Calculated properties

compound, symmetry, theory, result
BeKSbSe3, "P21/m, #11", HSE06 hybrid DFT, calculated smallest direct gap 2.24 eV; calculated band gap including spin-orbit coupling 1.97 eV; calculated smallest same-k valence-to-conduction gap with SOC 2.09 eV
Li3NbO4, I4/mmm, r2SCAN meta-GGA, calculated smallest direct gap 1.66 eV
BaAl2Br8, P2/c, HSE06 hybrid DFT, calculated smallest direct gap 5.51 eV; calculated band gap including spin-orbit coupling 5.44 eV
C10H8O3, "P-1, #2", HSE06 hybrid DFT, calculated smallest direct gap 3.80 eV; calculated band gap including spin-orbit coupling 3.75 eV
VY3O6, "Cmc21, #36", r²SCAN+U, calculated smallest direct gap 1.78 eV
CaCm2S4, I-42d, HSE06 hybrid DFT, calculated smallest direct gap 2.89 eV; calculated band gap including spin-orbit coupling 2.81 eV
OsBi3O8, "P-1, #2", r2SCAN meta-GGA, calculated smallest direct gap 0.54 eV; calculated band gap including spin-orbit coupling 0.30 eV
AlNiLa2O6, "C2/m, #12", HSE06 hybrid DFT, calculated smallest direct gap 2.24 eV